Hf₃Ta₄C₇ (No. 12), neutral Ta monovacancy (VTa) (site 2 of 2), 42-atom supercell, elemental reference states by GGA-PBEsol => ΔE_f 4.87 eV